Simulation summary

We ran GGA-PBEsol on AgAl$_2$Cu$_4$Ni$_5$ in Cm and found that its density of states within about 0.4 eV of the Fermi energy is 0.528 states/eV per atom.
When cytosine monohydrate (C4H7N3O2) in P21/c is calculated with rMS-RPBEl (remark: doubtful), the effective mass of electrons is 8.53 m_0.